| Crystal | Space group | Functional | net spin moment [μB per atom] |
|---|---|---|---|
| TiAg₃ | I4/mmm | r2SCAN | 0.26 |